Calculated properties

- orthorhombic NaAl(CO3)(OH)2 (space group Imma, no. 74): AFQMC on cohesion (with the RPA's size correction) AFQMC cohesive energy 5.06 eV/atom, fraction of the cohesive energy due to electron correlation 33 %
- Mg5Se4S (space group Immm): r2SCAN+rVV10 modulus of rigidity (G) 50 GPa, E-modulus 121 GPa